Relaxed structures from a DFT study of C on La's site in La2O3 (P-3m1)

They can include metastable forms and reference structures, such as a clean host or a free molecule. Learned potentials proposed many of the starting structures, and made any amorphous part.

A periodic cell (CLa47O72, charge -5), relaxed in HSE06:
120
Lattice="0 13.6321 0 11.8057 -6.816 0 0 -6.816 -12.254" pbc="T T T"
O 0 -0.023 -12.242
O 11.803 -13.029 -11.632
La 7.926 -4.541 -10.765
La 3.879 2.275 -10.765
La 9.857 -8.012 -10.701
La 5.842 -7.924 -10.738
La 3.901 -4.478 -10.713
La 1.948 -1.196 -10.701
La 5.963 -1.108 -10.738
La 9.944 -1.02 -10.706
La 0 2.262 -10.744
La 7.905 2.338 -10.713
La 1.862 5.796 -10.705
O 5.904 -5.647 -10.121
O 7.927 -2.258 -10.086
O 5.901 1.169 -10.12
O 3.879 4.559 -10.086
O 7.801 -9.032 -10.031
O 9.849 -5.712 -10.044
O 4.005 -2.216 -10.031
O 1.957 1.104 -10.044
O 0 4.504 -9.962
O 2.271 -5.749 -9.867
O 0 -2.113 -9.934
O 9.534 1.066 -9.866
O 5.831 -7.906 -8.316
O 7.902 -4.532 -8.322
O 5.975 -1.09 -8.316
O 0 2.238 -8.292
O 3.904 2.284 -8.322
O 9.792 -7.968 -8.217
O 4.035 -4.459 -8.25
O 2.014 -1.152 -8.217
O 7.77 2.358 -8.249
O 9.872 -1.142 -8.142
O 1.934 5.674 -8.143
La 5.936 -5.647 -7.657
La 7.892 -2.271 -7.651
La 0 -2.238 -7.651
La 5.869 1.169 -7.657
La 3.913 4.545 -7.651
La 9.857 -5.691 -7.631
La 4.005 -2.233 -7.608
La 1.949 1.125 -7.631
La 9.733 1.158 -7.623
La 0 4.499 -7.58
La 7.801 4.583 -7.608
La 2.073 7.974 -7.624
O 0 9.068 -7.399
O 6.012 -3.378 -6.158
O 0 0.038 -6.203
O 7.801 0.051 -6.152
O 5.794 3.438 -6.158
O 4.004 6.866 -6.152
O 7.82 -6.781 -6.138
O 9.855 -3.486 -6.093
O 2.295 -3.325 -6.061
O 3.986 0.036 -6.138
O 1.951 3.33 -6.093
O 9.511 3.492 -6.061
O 0 6.546 -5.883
La 0 9.004 -4.756
La 9.78 -8.019 -4.661
La 2.026 -1.203 -4.661
La 7.912 -4.556 -4.571
La 3.959 -4.521 -4.637
La 9.912 -1.169 -4.593
La 5.967 -1.104 -4.609
La 3.893 2.26 -4.571
La 7.847 2.295 -4.637
La 1.894 5.647 -4.593
La 5.839 5.712 -4.609
La 0 2.204 -4.547
O 0 -2.335 -4.214
O 9.812 1.132 -4.052
O 1.993 7.948 -4.052
O 4.065 -2.268 -3.978
O 7.898 -2.275 -3.968
O 5.876 1.152 -3.954
O 3.908 4.541 -3.968
O 7.74 4.548 -3.978
O 5.93 7.968 -3.954
O 9.851 -5.732 -3.944
O 1.955 1.084 -3.944
O 0 4.438 -3.864
O 2.072 -1.254 -2.352
O 9.734 5.561 -2.352
O 0 8.96 -2.292
O 7.879 -4.559 -2.166
O 5.916 -1.092 -2.18
O 9.891 -1.124 -2.203
O 3.927 2.257 -2.166
O 7.861 2.271 -2.214
O 1.914 5.692 -2.203
O 5.89 5.724 -2.18
O 3.945 9.087 -2.214
O 0 2.249 -2.107
La 9.848 1.14 -1.552
La 1.958 7.956 -1.552
La 0 11.329 -1.596
La 3.975 -2.273 -1.544
La 7.91 -2.269 -1.507
La 5.888 1.154 -1.516
La 3.896 4.547 -1.507
La 7.831 4.543 -1.544
La 5.918 7.97 -1.516
La 9.921 -5.838 -1.442
La 1.886 0.978 -1.443
La 0 4.479 -1.403
C 0 13.197 -0.295
O 3.904 -0.035 -0.052
O 7.902 6.781 -0.052
O 5.851 -3.358 -0.029
O 9.566 -3.116 -0.036
O 7.84 0.054 -0.022
O 9.834 3.179 -0.013
O 5.955 3.458 -0.029
O 2.24 3.7 -0.036
O 3.966 6.87 -0.022
O 1.972 9.995 -0.013

A periodic cell (CLa47O72, charge -4, net moment 1 μB), relaxed in HSE06:
120
Lattice="0 13.6321 0 11.8057 -6.816 0 0 -6.816 -12.254" pbc="T T T"
O 9.835 -3.584 -12.234
O 11.335 -13.016 -11.698
La 3.903 2.252 -10.76
La 9.852 -8.023 -10.71
La 5.88 -7.924 -10.737
La 7.902 -4.566 -10.749
La 11.792 -4.571 -10.743
La 3.878 -4.517 -10.733
La 1.95 -1.202 -10.716
La 5.935 -1.114 -10.737
La 7.919 2.31 -10.697
La 1.938 5.693 -10.664
La 9.856 -1.1 -10.636
O 5.89 -5.655 -10.094
O 7.874 -2.29 -10.06
O 3.984 -2.244 -10.056
O 1.965 1.1 -10.069
O 5.909 1.165 -10.098
O 3.923 4.533 -10.085
O 7.817 -9.054 -10.024
O 2.174 -5.788 -9.956
O 9.837 -5.721 -10.048
O 0.002 -2.124 -9.971
O 0.002 4.499 -9.991
O 9.469 0.986 -9.801
O 5.847 -7.913 -8.302
O 7.888 -4.557 -8.295
O 3.969 -4.496 -8.276
O 2.01 -1.154 -8.257
O 5.945 -1.103 -8.309
O 0 2.219 -8.298
O 3.914 2.27 -8.31
O 9.802 -7.973 -8.234
O 9.851 -1.208 -8.171
O 7.783 2.355 -8.195
O 1.954 5.642 -8.187
La 0.002 -2.246 -7.672
La 2.025 7.94 -7.669
La 5.9 -5.655 -7.649
La 9.851 -5.704 -7.629
La 3.979 -2.255 -7.622
La 7.856 -2.295 -7.626
La 1.956 1.112 -7.641
La 9.727 1.107 -7.591
La 5.881 1.15 -7.648
La 0.003 4.48 -7.581
La 3.937 4.532 -7.632
La 7.819 4.586 -7.596
O 11.791 2.244 -7.41
O 5.956 -3.392 -6.175
O 0.025 0.001 -6.188
O 7.826 0.012 -6.159
O 3.967 6.857 -6.158
O 7.832 -6.8 -6.116
O 9.876 -3.499 -6.088
O 3.967 0.017 -6.133
O 1.951 3.339 -6.104
O 5.795 3.454 -6.128
O 2.248 -3.294 -6.045
O 9.567 3.527 -6.008
O 0 6.525 -5.945
La 11.802 2.23 -4.766
La 9.796 -8.015 -4.62
La 7.908 -4.572 -4.591
La 3.935 -4.514 -4.636
La 2.024 -1.181 -4.648
La 9.905 -1.171 -4.597
La 5.953 -1.109 -4.608
La 0.005 2.226 -4.566
La 3.925 2.279 -4.606
La 7.867 2.31 -4.625
La 1.901 5.665 -4.6
La 5.853 5.712 -4.601
O 9.836 1.136 -4.056
O 0.018 11.312 -4.107
O 9.861 -5.727 -3.958
O 4.038 -2.26 -3.952
O 7.893 -2.289 -3.992
O 5.899 1.151 -3.977
O 3.907 4.554 -3.972
O 1.963 7.963 -4.041
O 5.911 7.974 -3.966
O 1.979 1.11 -3.948
O 0.005 4.462 -3.871
O 7.768 4.56 -3.943
O 2.05 -1.202 -2.277
O 11.8 2.201 -2.262
O 7.879 -4.569 -2.195
O 5.924 -1.096 -2.195
O 9.879 -1.116 -2.201
O 3.958 2.27 -2.205
O 7.886 2.269 -2.209
O 9.776 5.571 -2.249
O 1.924 5.71 -2.191
O 5.893 5.728 -2.182
O 3.929 9.089 -2.207
O 0.015 2.287 -2.132
La 0.041 11.33 -1.605
La 9.9 -5.76 -1.466
La 3.986 -2.266 -1.528
La 7.903 -2.284 -1.52
La 1.973 1.084 -1.52
La 9.858 1.142 -1.548
La 5.91 1.15 -1.52
La 7.833 4.547 -1.516
La 3.908 4.553 -1.517
La 1.953 7.965 -1.548
La 5.911 7.974 -1.521
La 0.005 4.499 -1.422
C 0.077 13.373 -0.276
O 5.86 -3.374 -0.051
O 9.55 -3.158 -0.057
O 3.974 -0.007 -0.057
O 2.244 3.618 -0.095
O 7.822 0.047 0
O 11.798 0.006 -0.007
O 5.955 3.438 -0.04
O 7.875 6.771 -0.029
O 3.977 6.869 -0.009
O 1.974 10.078 -0.014

A periodic cell (CLa47O72, charge -2, net moment 1 μB), relaxed in HSE06:
120
Lattice="0 13.6321 0 11.8057 -6.816 0 0 -6.816 -12.254" pbc="T T T"
O 0.049 -0.021 -12.249
O 5.887 3.419 -12.231
O 9.896 -10.409 -11.865
C 10.115 -11.724 -11.417
La 7.901 -4.512 -10.751
La 5.948 -1.149 -10.758
La 9.946 -0.969 -10.817
La 7.682 2.332 -10.762
La 5.851 -7.898 -10.74
La 3.848 -4.52 -10.724
La 11.776 -4.541 -10.735
La 1.97 -1.158 -10.703
La 3.856 2.273 -10.745
La 1.898 5.714 -10.718
La 9.891 -8.018 -10.648
O 7.807 -9.042 -10.097
O 9.823 -5.723 -10.072
O 5.896 -5.627 -10.123
O 3.976 -2.262 -10.071
O 7.986 -2.233 -10.127
O 1.934 1.138 -10.051
O 5.809 1.116 -10.092
O 10.051 1.732 -10.074
O 3.901 4.545 -10.093
O 2.104 -5.764 -9.974
O 11.736 -2.281 -10.037
O 0.039 -2.061 -9.921
O 9.866 -0.91 -8.429
O 7.784 2.278 -8.362
O 5.845 -7.911 -8.334
O 3.974 -4.507 -8.285
O 7.894 -4.498 -8.319
O 11.757 -4.548 -8.283
O 5.981 -1.121 -8.316
O 3.896 2.285 -8.291
O 9.793 -7.964 -8.236
O 2.049 -1.114 -8.234
O 1.927 5.644 -8.227
La 5.924 -5.652 -7.664
La 7.954 -2.194 -7.694
La 3.92 4.549 -7.651
La 2.045 7.938 -7.673
La 9.817 -5.692 -7.637
La 4.001 -2.254 -7.628
La 0.047 -2.205 -7.648
La 11.742 -2.25 -7.633
La 5.862 1.139 -7.643
La 1.926 1.154 -7.634
La 9.781 1.276 -7.63
La 7.795 4.547 -7.637
O 0.043 9.097 -7.323
O 7.799 -6.808 -6.177
O 9.805 -3.258 -6.168
O 0.022 -0.003 -6.2
O 7.899 0.05 -6.173
O 5.87 3.422 -6.178
O 3.969 6.837 -6.175
O 5.975 -3.376 -6.104
O 4.023 0.014 -6.099
O 1.911 3.349 -6.086
O 9.492 3.426 -6.091
O 2.309 -3.258 -6.031
O 11.749 -0.319 -5.943
La 9.79 -8.006 -4.658
La 0.003 9.003 -4.721
La 3.939 -4.507 -4.632
La 7.856 -4.51 -4.6
La 2.017 -1.198 -4.642
La 5.926 -1.118 -4.608
La 0.036 2.223 -4.582
La 3.926 2.245 -4.596
La 7.879 2.274 -4.596
La 1.915 5.631 -4.626
La 5.871 5.7 -4.626
La 9.911 -1.195 -4.544
O 9.819 -5.695 -4.091
O 11.789 4.471 -4.123
O 9.848 1.086 -3.954
O 3.928 4.519 -3.997
O 1.97 7.942 -4.049
O 5.933 7.975 -3.954
O 7.867 -2.257 -3.892
O 4.017 -2.248 -3.904
O 1.972 1.098 -3.942
O 5.905 1.139 -3.939
O 7.81 4.557 -3.947
O 0.02 4.434 -3.83
O 9.828 5.629 -2.251
O 1.985 -1.194 -2.247
O 3.922 2.229 -2.178
O 7.9 2.257 -2.169
O 1.953 5.683 -2.224
O 5.892 5.705 -2.222
O 0.005 8.994 -2.221
O 3.929 9.092 -2.193
O 7.906 -4.532 -2.105
O 5.906 -1.122 -2.146
O 0.006 2.178 -2.136
O 9.878 -1.251 -2.007
La 0.003 11.281 -1.58
La 9.843 -5.778 -1.527
La 3.927 -2.276 -1.514
La 7.812 -2.228 -1.504
La 1.97 1.06 -1.48
La 9.864 1.09 -1.501
La 5.919 1.158 -1.5
La 3.925 4.533 -1.531
La 7.836 4.539 -1.527
La 1.966 7.93 -1.54
La 5.882 7.927 -1.531
La 0.137 4.452 -1.414
O 7.804 0.022 -0.053
O 5.973 3.45 -0.056
O 2.194 3.605 -0.147
O 3.94 6.854 -0.056
O 0.094 13.12 -0.097
O 3.878 -0.018 -0.042
O 9.893 3.329 -0.019
O 7.753 6.69 -0.028
O 1.95 10.125 -0.014

A periodic cell (CLa47O72, charge -1), relaxed in HSE06:
120
Lattice="0 13.6321 0 11.8057 -6.816 0 0 -6.816 -12.254" pbc="T T T"
O 5.927 -10.203 -12.244
O 9.795 -10.246 -12.195
O 7.939 -6.918 -12.199
O 11.758 -6.753 -12.201
O 1.994 -3.052 -12.16
O 11.506 -0.218 -12.172
O 7.823 -0.041 -12.209
O 4.241 -7.021 -12.149
O 5.941 -3.35 -12.139
La 0 -4.564 -10.831
La 3.917 -4.503 -10.824
La 1.941 -1.12 -10.758
La 1.967 5.667 -10.779
La 5.908 -7.943 -10.724
La 9.804 -7.942 -10.742
La 11.754 -4.56 -10.728
La 7.817 -4.531 -10.724
La 5.943 -1.133 -10.748
La 9.844 -1.145 -10.717
La 3.993 2.283 -10.733
La 7.903 2.28 -10.718
O 1.968 -5.696 -10.173
O 11.762 -9.117 -10.102
O 9.801 -5.658 -10.052
O 5.887 -5.643 -10.053
O 3.955 -2.235 -10.089
O 9.842 1.143 -10.051
O 1.98 1.229 -10.14
O 5.92 1.156 -10.052
O 7.895 -9.112 -10
O 7.86 -2.296 -10.011
O 0.028 4.511 -10.03
O 3.912 4.53 -10.029
O 0.017 -4.568 -8.378
O 3.892 -4.517 -8.387
O 11.783 -4.569 -8.307
O 1.928 -1.144 -8.299
O 5.918 -1.12 -8.275
O 3.968 2.28 -8.296
O 5.891 -7.947 -8.229
O 9.842 -7.931 -8.245
O 7.855 -4.544 -8.237
O 9.863 -1.163 -8.23
O 7.878 2.27 -8.243
O 1.962 5.66 -8.237
La 11.772 -9.151 -7.738
La 3.949 -2.262 -7.726
La 1.985 1.158 -7.664
La 1.973 7.95 -7.693
La 9.82 -5.658 -7.621
La 5.844 -5.646 -7.649
La 7.865 -2.263 -7.619
La 11.801 -2.319 -7.633
La 5.915 1.141 -7.627
La 9.858 1.127 -7.638
La 3.947 4.538 -7.642
La 7.871 4.547 -7.62
O 1.915 -3.388 -6.156
O 5.819 -3.403 -6.154
O 3.826 -0.037 -6.18
O 3.903 6.972 -6.172
O 7.875 -6.837 -6.078
O 9.903 -3.477 -6.089
O 7.898 -0.021 -6.136
O 5.865 3.387 -6.095
O 9.901 3.381 -6.135
O 0.01 6.898 -6.102
O 0.139 0.043 -6.031
O 1.969 3.172 -6.048
La 1.914 -1.28 -4.935
La 9.831 -7.989 -4.619
La 7.902 -4.583 -4.604
La 3.945 -4.531 -4.604
La 5.868 -1.184 -4.641
La 9.84 -1.153 -4.611
La 7.854 2.22 -4.595
La 11.767 2.268 -4.594
La 4.005 2.368 -4.587
La 5.928 5.708 -4.619
La 1.937 5.78 -4.63
La 0.01 2.252 -4.518
O 5.901 1.071 -4.063
O 3.896 4.679 -4.088
O 9.844 -5.738 -3.991
O 3.843 -2.261 -3.985
O 7.883 -2.307 -4.019
O 7.854 4.496 -3.988
O 0.036 4.564 -4.019
O 5.903 7.974 -3.958
O 9.82 1.117 -3.936
O 1.96 8.026 -3.933
O 0.035 11.36 -3.944
O 2.162 0.919 -3.577
C 2.705 0.172 -2.652
O 5.958 -1.206 -2.262
O 1.91 -0.779 -2.26
O 4.257 2.59 -2.309
O 7.895 -4.571 -2.18
O 11.628 -4.439 -2.221
O 9.856 -1.159 -2.187
O 7.812 2.211 -2.155
O 9.777 5.631 -2.237
O 5.909 5.71 -2.198
O 1.937 5.787 -2.223
O 3.948 9.152 -2.155
O 11.767 2.293 -2.14
La 5.723 1.071 -1.593
La 9.883 -5.722 -1.525
La 7.898 -2.3 -1.53
La 3.953 -2.155 -1.533
La 9.807 1.111 -1.502
La 0.049 4.518 -1.535
La 7.819 4.495 -1.533
La 3.887 4.634 -1.535
La 11.736 4.589 -1.491
La 1.968 8.036 -1.518
La 5.901 7.975 -1.51
O 1.952 10.476 -0.147
O 9.835 3.438 -0.02
O 3.967 6.912 -0.025

A periodic cell (CLa47O72, net moment 1 μB), relaxed in HSE06:
120
Lattice="0 13.6321 0 11.8057 -6.816 0 0 -6.816 -12.254" pbc="T T T"
O 4.234 -6.98 -12.181
O 7.866 -6.821 -12.198
O 1.978 -2.996 -12.227
O 11.487 -0.164 -12.193
O 7.922 0.037 -12.243
La 11.803 -11.344 -10.764
La 9.833 -7.938 -10.765
La 3.947 -4.53 -10.763
La 5.887 -1.159 -10.781
La 1.977 5.749 -10.822
La 5.911 -7.949 -10.734
La 7.834 -4.611 -10.743
La 11.763 -4.508 -10.718
La 1.98 -1.099 -10.743
La 9.827 -1.139 -10.736
La 7.874 2.192 -10.708
La 3.99 2.293 -10.711
O 7.919 -9.181 -10.171
O 1.964 -5.615 -10.17
O 7.839 -2.348 -10.175
O 1.969 1.265 -10.197
O 11.782 -9.073 -10.079
O 9.848 -5.681 -10.115
O 3.947 -2.256 -10.069
O 5.905 1.119 -10.089
O 0.037 4.531 -10.089
O 3.902 4.533 -10.065
O 5.895 -5.675 -10.027
O 9.838 1.166 -10.037
O 9.761 -7.97 -8.393
O 5.979 -1.176 -8.401
O 1.967 5.798 -8.412
O 5.942 -7.968 -8.251
O 3.935 -4.55 -8.309
O 7.856 -4.565 -8.297
O -0.001 -4.544 -8.29
O 9.803 -1.137 -8.292
O 7.871 2.25 -8.264
O 0.001 2.262 -8.263
O 1.96 -1.053 -8.241
O 3.952 2.266 -8.245
La 11.758 -9.058 -7.678
La 9.819 -5.728 -7.65
La 7.878 -2.305 -7.674
La 3.975 -2.247 -7.676
La 7.881 4.508 -7.656
La 0.049 4.6 -7.69
La 3.869 4.607 -7.668
La 1.976 7.997 -7.675
La 5.88 -5.682 -7.618
La 5.916 1.047 -7.627
La 9.854 1.126 -7.618
La 1.981 1.194 -7.628
O 1.912 3.767 -6.296
O 11.508 -6.955 -6.204
O 4.235 -0.226 -6.244
O 3.902 6.828 -6.151
O 7.966 -6.795 -6.057
O 9.876 -3.472 -6.087
O 5.868 -3.399 -6.105
O 1.966 -3.309 -6.116
O 7.838 -0.043 -6.1
O 11.783 -0.042 -6.116
O 9.884 3.473 -6.115
O 5.876 3.352 -6.019
O 2.008 1.173 -5.086
La 11.796 -4.529 -4.801
La 1.98 -1.131 -4.809
La 4.026 2.324 -4.699
La 9.839 -7.942 -4.613
La 7.921 -4.595 -4.564
La 3.936 -4.499 -4.586
La 5.912 -1.192 -4.627
La 9.86 -1.159 -4.58
La 7.798 2.24 -4.553
La 11.793 2.345 -4.581
La 5.868 5.628 -4.561
La 1.925 5.72 -4.65
O 9.84 1.14 -3.961
O 3.838 4.543 -3.976
O 7.854 4.517 -3.955
O 5.897 7.942 -3.957
O 1.955 8.031 -3.982
O 7.926 -2.327 -3.941
O 0.109 -2.191 -3.865
O 3.82 -2.205 -3.86
O 5.835 1.051 -3.944
O -0.001 4.424 -3.872
O 9.964 -5.618 -3.84
O 1.937 -0.151 -2.322
C 1.935 1.138 -2.294
O 0.821 1.791 -2.315
O 3.058 1.784 -2.29
O 5.979 -1.173 -2.196
O 11.802 2.303 -2.164
O 9.744 5.636 -2.199
O 1.974 5.776 -2.238
O 3.939 9.119 -2.171
O 7.886 -4.576 -2.127
O 9.861 -1.144 -2.146
O 7.854 2.192 -2.128
O 5.855 5.695 -2.138
La 7.791 4.48 -1.564
La 1.973 7.989 -1.551
La 9.863 -5.773 -1.456
La 7.901 -2.294 -1.54
La 4.001 -2.214 -1.462
La 5.808 1.108 -1.536
La 9.86 1.131 -1.521
La 3.863 4.503 -1.545
La 0.105 4.58 -1.466
La 11.728 4.602 -1.464
La 5.879 7.959 -1.516
O 10.139 -3.576 -0.19
O 1.968 10.612 -0.237
O 9.932 3.416 -0.056
O 0.013 6.756 -0.071
O 5.705 3.284 -0.037
O 3.951 6.819 -0.013
O 5.802 10.24 -0.043

A periodic cell (CLa47O72, charge +1), relaxed in HSE06:
120
Lattice="0 13.6321 0 11.8057 -6.816 0 0 -6.816 -12.254" pbc="T T T"
O 4.247 -6.991 -12.186
O 1.968 -2.986 -12.217
O 11.494 -0.175 -12.187
La 9.854 -7.954 -10.768
La -0.001 -4.535 -10.761
La 3.937 -4.536 -10.761
La 5.887 -1.138 -10.768
La 1.968 5.746 -10.815
La 5.909 -7.957 -10.727
La 7.856 -4.617 -10.73
La 11.763 -4.501 -10.722
La 1.968 -1.108 -10.723
La 9.833 -1.141 -10.727
La 7.885 2.199 -10.73
La 3.978 2.315 -10.722
O 7.924 -9.172 -10.202
O 1.968 -5.617 -10.161
O 7.817 -2.356 -10.202
O 1.968 1.257 -10.209
O 11.781 -9.081 -10.064
O 9.845 -5.69 -10.13
O 3.961 -2.265 -10.064
O 5.897 1.126 -10.129
O 0.034 4.533 -10.069
O 3.901 4.533 -10.069
O 5.898 -5.656 -10.038
O 9.843 1.16 -10.038
O 9.759 -7.977 -8.404
O 5.982 -1.161 -8.404
O 1.968 5.794 -8.402
O 11.805 -11.37 -8.279
O 5.948 -7.956 -8.268
O 3.937 -4.554 -8.279
O 7.862 -4.561 -8.3
O 11.802 -4.551 -8.258
O 9.794 -1.14 -8.268
O 3.94 2.265 -8.257
O 7.88 2.255 -8.3
O 1.968 -1.067 -8.22
La 11.748 -9.066 -7.666
La 7.865 -2.312 -7.664
La 3.993 -2.25 -7.666
La 1.968 1.186 -7.657
La 7.877 4.504 -7.663
La 0.052 4.606 -7.675
La 3.884 4.606 -7.675
La 1.968 7.991 -7.662
La 5.892 -5.682 -7.623
La 9.819 -5.741 -7.648
La 5.923 1.075 -7.648
La 9.85 1.134 -7.623
O 1.968 3.763 -6.261
O 11.469 -6.979 -6.211
O 4.273 -0.163 -6.211
O 7.952 -6.798 -6.06
O 9.868 -3.477 -6.073
O 5.886 -3.355 -6.116
O 1.968 -3.324 -6.097
O 7.79 0.018 -6.06
O 5.874 3.339 -6.072
O 9.856 3.461 -6.116
O 0.007 6.759 -6.102
O 3.929 6.759 -6.101
O 1.968 1.144 -5.133
La 11.778 -4.534 -4.797
La 1.968 -1.152 -4.808
La 3.964 2.281 -4.797
La 9.826 -7.95 -4.618
La 7.926 -4.578 -4.563
La 3.935 -4.488 -4.578
La 9.876 -1.161 -4.572
La 5.915 -1.135 -4.618
La 7.816 2.238 -4.563
La 1.968 5.693 -4.639
La 5.866 5.655 -4.572
La 0.001 9.144 -4.578
O 9.843 1.137 -3.954
O 1.968 8.017 -3.98
O 5.899 7.953 -3.954
O 7.924 -2.309 -3.943
O 0.106 -2.201 -3.87
O 3.83 -2.201 -3.87
O 0.006 4.425 -3.877
O 3.93 4.424 -3.877
O 7.817 4.507 -3.943
O 9.959 -5.621 -3.838
O 5.783 1.194 -3.839
O 1.97 -0.139 -2.34
C 1.97 1.153 -2.317
O 0.851 1.8 -2.33
O 3.09 1.8 -2.329
O 5.98 -1.177 -2.21
O 11.803 2.299 -2.164
O 9.761 5.639 -2.21
O 1.968 5.774 -2.249
O 3.938 9.115 -2.164
O 7.89 -4.575 -2.125
O 9.861 -1.142 -2.14
O 7.851 2.241 -2.125
O 5.88 5.674 -2.14
La 9.874 -5.771 -1.456
La 7.901 -2.298 -1.543
La 3.999 -2.213 -1.467
La 5.866 1.045 -1.457
La 9.854 1.14 -1.526
La 7.841 4.518 -1.543
La 0.099 4.577 -1.469
La 3.836 4.576 -1.47
La 11.743 4.603 -1.467
La 1.968 7.987 -1.549
La 5.888 7.956 -1.526
O 10.142 -3.578 -0.181
O 5.6 3.238 -0.181
O 1.968 10.6 -0.222
O 9.947 3.431 -0.052
O 0.012 6.742 -0.065
O 3.925 6.742 -0.063
O 5.795 10.247 -0.051
O 7.797 0.028 -0.006
O 7.944 6.844 -0.006

A periodic cell (CLa47O72, charge +2, net moment 1 μB), relaxed in HSE06:
120
Lattice="0 13.6321 0 11.8057 -6.816 0 0 -6.816 -12.254" pbc="T T T"
O 4.266 -6.997 -12.19
O 1.975 -3.002 -12.226
O 11.466 -0.144 -12.205
La 0.01 -4.557 -10.803
La 3.944 -4.542 -10.755
La 11.765 -4.471 -10.752
La 5.882 -1.121 -10.765
La 1.996 5.736 -10.818
La 5.937 -7.952 -10.715
La 9.896 -7.909 -10.747
La 7.833 -4.588 -10.75
La 1.992 -1.114 -10.743
La 9.827 -1.12 -10.735
La 7.892 2.243 -10.719
La 3.997 2.312 -10.734
O 1.967 1.263 -10.252
O 1.976 -5.635 -10.167
O 7.813 -2.33 -10.189
O 7.987 -9.123 -10.14
O 11.792 -9.103 -10.082
O 9.83 -5.645 -10.13
O 3.974 -2.278 -10.061
O 5.92 1.144 -10.122
O 3.926 4.532 -10.076
O 0.037 4.559 -10.087
O 5.904 -5.661 -10.022
O 9.835 1.181 -10.04
O 5.966 -1.138 -8.383
O 1.988 5.772 -8.396
O 9.878 -7.902 -8.322
O 0.021 -4.567 -8.308
O 3.939 -4.559 -8.268
O 7.855 -4.529 -8.307
O 11.801 -4.523 -8.304
O 1.985 -1.079 -8.265
O 9.799 -1.122 -8.264
O 3.942 2.263 -8.285
O 7.88 2.294 -8.272
O 5.968 -7.965 -8.239
La 9.792 -5.632 -7.686
La 0.011 -2.321 -7.71
La 4 -2.258 -7.672
La 7.858 -2.274 -7.668
La 1.96 1.184 -7.723
La 0.055 4.621 -7.69
La 3.905 4.589 -7.676
La 7.952 4.56 -7.657
La 1.978 7.966 -7.666
La 5.897 -5.683 -7.618
La 5.925 1.102 -7.648
La 9.852 1.154 -7.632
O 11.706 -6.843 -6.195
O 4.235 -0.13 -6.159
O 9.911 3.499 -6.156
O 1.974 3.728 -6.217
O 8.005 -6.781 -6.104
O 9.892 -3.475 -6.104
O 5.885 -3.366 -6.108
O 1.962 -3.308 -6.113
O 7.786 0.034 -6.052
O 3.93 6.748 -6.079
O 0.021 6.784 -6.108
O 5.781 3.301 -6.028
O 1.766 1.032 -5.26
La 11.728 -4.442 -4.774
La 2.013 -1.235 -4.782
La 3.912 2.248 -4.823
La 9.798 -7.961 -4.602
La 7.905 -4.576 -4.578
La 3.965 -4.522 -4.568
La 5.917 -1.133 -4.615
La 9.861 -1.114 -4.579
La 7.773 2.229 -4.565
La 11.8 2.325 -4.581
La 5.829 5.617 -4.574
La 1.974 5.7 -4.629
O 7.937 -2.304 -3.966
O 9.826 1.169 -3.966
O 7.829 4.514 -3.984
O 5.909 7.92 -3.963
O 1.976 8.031 -3.972
O 9.943 -5.632 -3.887
O 11.803 -2.334 -3.862
O 0.086 -2.196 -3.901
O 3.913 4.386 -3.869
O 3.863 -2.236 -3.847
O 5.747 1.203 -3.837
O 3.007 1.753 -2.419
O 1.887 -0.179 -2.341
C 1.889 1.113 -2.345
O 0.773 1.766 -2.337
O 7.89 -4.571 -2.157
O 5.997 -1.177 -2.218
O 9.854 -1.108 -2.155
O 5.878 5.65 -2.156
O 9.755 5.643 -2.247
O 1.981 5.789 -2.233
O -0.001 9.13 -2.159
O 7.837 2.25 -2.144
O 3.969 9.095 -2.137
La 7.921 -2.298 -1.553
La 9.873 -5.757 -1.479
La 5.87 1.038 -1.454
La 9.842 1.163 -1.53
La 7.845 4.519 -1.546
La 0.086 4.617 -1.456
La 3.835 4.563 -1.468
La 11.751 4.631 -1.483
La 5.922 7.927 -1.525
La 1.974 8.008 -1.549
La 4.039 -2.232 -1.446
O 10.129 -3.565 -0.21
O 5.616 3.223 -0.168
O 1.973 10.608 -0.235
O 11.787 -0.077 -0.056
O 9.923 3.463 -0.068
O 5.856 -3.366 -0.025
O 7.799 0.049 -0.004
O 3.959 6.717 -0.037
O 7.938 6.852 -0.036
